Simulation summary

Crystal & Symmetry & Theory & Remark & ΔHf [eV per atom] \\
\hline
InGaAl2As2Sb2 & Pm & SevenNet-l3i5 (machine-learned potential) & - & -0.25 \\
Cu2SSe & P3m1 & PBE+D3(BJ) & doubtful: it includes the strain energy of another functional's geometry & -0.12 \\